- a-InGaZnO4 (cooling rate 3 K/ps), O atom (neighbours Zn at 1.97 Å (which has 4 O), In at 2.17 Å (6 O), Zn at 2.22 Å (5 O), In at 2.26 Å (6 O); 2.48 Å from the defect) with the most spin in its sphere at interstitial H (charge 0; as H on metal; nearest metals Zn at 1.7 Å, Zn at 1.8 Å, Ga at 2.9 Å, Zn at 3.4 Å and Zn at 3.5 Å): HSE06 on r2SCAN geometries (remark: a learned potential made the glass; this form is never the stable one in HSE06) local s spin magnetization inside the PAW sphere 0.006 electrons, np↑ − np↓ within the atomic PAW sphere 0.219 electrons
- reaction CoCp(CO)2* + H* → Co(CO)2* + CpH* on Al/Co-terminated CoAl(110): harmonic transition-state theory on RPBE//rev-vdW-DF2 (remark: the program warned about an electronic state; only an estimate, as no saddle converged) log10 of the site-normalized forward rate constant in s⁻¹ at unit coverages, 200 °C 0.6, log10 of the site-normalized forward rate constant in s⁻¹ at unit coverages, 300 °C 3.1, log10 of the site-normalized forward rate constant in s⁻¹ at unit coverages, 400 °C 4.9
- cubic diamond (carbon), H_{i} defect, net spin 1 μB at charge 0 and 0 μB at charge -1: HSE06 hybrid DFT (0/-) acceptor level above the valence band 3.93 eV, (0/-) acceptor level below the conduction band 1.37 eV
- diamond cubic elemental silicon in Fd-3m, cubic, O_{i}–Ge_{Si} pair, charge 0, atom: O with 2 Si at 1.61 Å, part of the defect: PBEsol ΔSCF on r2SCAN geometries (remark: such values missed their lab check; one k-point can split like atoms by about 0.3 eV) O 1s BE shift referenced to the O_i defect with charge 0 0.02 eV
- gas-phase ion-pair formation e⁻ + BMe3(NMe3) → BMe2(NMe3)⁺ + CH3⁻ + e⁻: ωB97M-V//ωB97X-D3(BJ) (remark: not checked against measurements) 0 K thermochemical limit for the reaction 8.16 eV
- SiHN(C(CH3)(NCH(CH3)2))(CH(CH3)2) adsorbed on Co/Si-terminated CoSi2(110): RPBE//rev-vdW-DF2 (remark: the same calculation in rev-vdW-DF2 missed its lab check) formation energy (gas-phase reference states: CH4, NH3, SiH4, H2) 8.66 eV
- gas-phase bond fission of SiH3OO yielding SiH3O + O, parent molecule: silylperoxyl radical: PBE0-D3(BJ)//ωB97X-D3(BJ) (remark: not checked against measurements) bond dissociation energy at 0 K 2.66 eV
- a-Zn2SiO4, reaction Si-O + HF → Si-F + H-O of one molecule with one Si-O bond, at one 1.65 Å bond picked as typical, with the attacked Si bonded to 4 O, and the leaving O to 1 Si and 2 Zn at angles of 117° and 134° to the bond: r2SCAN on r2SCAN+rVV10 geometries (remark: not checked against measurements; a learned potential made the glass; the search is unsure in glasses with a metal) energy of the pre-reaction complex relative to the gas-phase molecule and the bare glass -0.03 eV